Formula; Space group; Method; Bulk modulus K [GPa]; experiment
MnP-type MoAs; Pnma; DFT-PBEsol; 192; -
Mn1 Si1 Zr1; Pnma, no. 62; DFT (r2SCAN); 127; -
O6 Sr5 Y1; C2/m, no. 12; DFT (r2SCAN); 102; -
Cu2 S5 Sr2 Zr1; C2/m, no. 12; r2SCAN+rVV10; 66; -
K2 Te3 Zr1; P21/c, no. 14; DFT (r2SCAN); 17; -
Al4 S1 Te3; P63mc, no. 186; r2SCAN+rVV10; 28; -
δ-tantalum(III) nitride; Fm-3m, no. 225; r2SCAN+rVV10; 361; TaN (phase not stated): bulk modulus 288 GPa
O11 Sr4 V4; C2, no. 5; DFT (r2SCAN); 102; -
S1 Sb2; P-3m1, no. 164; r2SCAN+D4; 33; -
Au2 Ca3 P4 Zn2; P-3m1, no. 164; DFT (r2SCAN); 76; -
Hf2 N3 Y1; P63/mmc, no. 194; DFT (r2SCAN); 230; -
B1 Ge2 V5; I4/mcm, no. 140; DFT (r2SCAN); 202; -
cubic strontium nickelate; -; DFT (r2SCAN); 159; -
GaZr4N3; P63/mmc; DFT (r2SCAN); 194; -
Fe1 Si1 Zr1; Pnma, no. 62; DFT (r2SCAN); 152; -
GdBiTe3; R3m; r2SCAN+rVV10; 30; -